C5Hf8 (R-3m)
functional: PBE
remark: doubtful: the average over energy may be far from the value at the Fermi level itself, and can even change the other way
N(E) within ~0.4 eV of EF: 0.392 states/eV per atom

HfO7RuSr3 (I4mm)
functional: r2SCAN
N(E) within ~0.4 eV of EF: 0.177 states/eV per atom
spin polarization near EF: -81.20 %
maximum atom-resolved spin moment: 1.599 μ_B

C5Ti8 (R-3m), (0001)-plane biaxial strain: +0.5%
functional: PBEsol
N(E) within ~0.4 eV of EF: 0.490 states/eV per atom
E(ε) − E(0): 0.804 meV/atom
mean in-plane stress σ∥ (positive = tensile): 2.111 GPa

BaSi6 (Cmcm)
functional: PBE
N(E) within ~0.4 eV of EF: 0.314 states/eV per atom

Zr3Si3N8 (R-3m)
functional: rSCAN
N(E) within ~0.4 eV of EF: 0.049 states/eV per atom

HfZrMo4N6 (P312), -0.5% biaxial strain in the (0001) plane
functional: r2SCAN
N(E) within ~0.4 eV of EF: 0.296 states/eV per atom
E(ε) − E(0): 1.020 meV/atom
mean in-plane stress σ∥ (positive = tensile): -3.119 GPa

Mo3NbO8 (P2/m)
functional: r2SCAN
N(E) within ~0.4 eV of EF: 0.250 states/eV per atom
spin polarization near EF: 84.86 %
maximum atom-resolved spin moment: 1.296 μ_B

Mo3N4W (P63mc), (0001)-plane biaxial strain: +1%
functional: WC
N(E) within ~0.4 eV of EF: 0.388 states/eV per atom